Simulation summary

[EAM (force field)] Zr4CoPd (P4/mcc): compression modulus = 127 GPa
[PET-OMAD-S (machine-learned potential)] Hf4 P1 Si1 (P4/mcc, No. 124): compression modulus = 130 GPa